We ran r2SCAN+rVV10 on an N atom (bonded to 2 C and Hf) of intact adsorbed Hf(NMe2)4 on bare hexagonal La2O3(0001) (coverage 0.83 per nm²) and found that its bond length N-C is 1.45 Å, its bond length N-Hf is 2.10 Å and its height above the adsorbate-free surface's top heavy atom is 4.5 Å.
When an N atom (in C2H6N; bonded to 2 C, and to Si of the surface) of reacted Ta(NMe2)5 (split into C8H24FN4Ta (with F from the slab, with no bond to the surface) and C2H6N (on Si)) on F–Si(100)(2×1) with one Si–F bond per dimer atom (coverage 0.85 per nm²) is calculated with r2SCAN+rVV10 (remark: other products may be lower), the bond length N-C is 1.45 Å, the bond length N-Si (to the surface) is 1.71 Å and the height above the adsorbate-free surface's top heavy atom is 0.2 Å.
We ran r2SCAN+rVV10 on an N atom (bonded to 2 C and Hf; one of 2 alike) of intact adsorbed Hf(NMe2)4 on bare InP(110) surface (coverage 0.68 per nm²) and found that its bond length N-C is 1.45 Å, its bond length N-Hf is 2.05 Å and its height above the adsorbate-free surface's top heavy atom is 4.2 Å.
When an N atom (in C2H6N; bonded to 2 C, and to Si of the surface) of reacted HfCp(NMe2)3 (split into C9H17HfN2 (on Ge) and C2H6N (on Si)) on buckled-dimer Si0.5Ge0.5(100)p(2×2) surface without adsorbates (coverage 0.82 per nm²) is calculated with r2SCAN+rVV10 (remark: one random arrangement of the alloy; other products may be lower), the bond length N-C is 1.45 Å, the bond length N-Si (to the surface) is 1.73 Å and the height above the adsorbate-free surface's top heavy atom is 1.1 Å.